DFT results

Task: estimate the r²SCAN result for TcSrBaO4 (I4mm).
Answer: calculated energy band gap 1.55 eV

Task: estimate the r²SCAN result for Ac(CN2)I (P21/m).
Answer: enthalpy of formation -1.17 eV/atom

Q: What does r2SCAN+rVV10 give for C4H4N2O3 (P2_1/c)?
A: The mean Bader effective charge QB of C is 1.26 e, the mean Bader effective charge QB of H is 0.33 e, the mean Bader effective charge QB of O is -1.24 e and the mean Bader effective charge QB of N is -1.34 e.

Task: estimate the r²SCAN result for CuNi2Fe2 (C2/m).
Answer: optical dielectric constant (real part, 633 nm) -5.5 and Im(ε) at 633 nm 22

Task: estimate the r2SCAN+U result for Mg2NiWO6 (R3).
Answer: site-averaged Ni spin moment (incl. induced contributions) 2 μ_B

Q: What does r2SCAN+rVV10 shifted to the HSE06 gap give for Rb2TlInBr4 (P2/m)?
A: The photon energy at which the direct absorption coefficient reaches 1 μm⁻¹ is 3.71 eV, the calculated blueshift of the absorption onset from the bandgap is 0.27 eV, the photon energy at which the direct absorption coefficient reaches 10 μm⁻¹ is 4.23 eV, the direct optical absorption coefficient α at λ = 589 nm is 0.00 per μm and the ideal solar cell efficiency for a 0.5 μm thick absorber with direct absorption only is 0.7 %.

Q: What does r²SCAN give for Ce3Na5S8 (R-3m)?
A: The dNN(Ce–S) is 2.75 Å and the dNN(Na–S) is 2.87 Å.

Task: estimate the r²SCAN result for MgIn6Sn2 (P-3m1).
Answer: mean Bader effective charge QB of Mg 1.32 e, mean Bader effective charge QB of In -0.05 e and mean Bader effective charge QB of Sn -0.52 e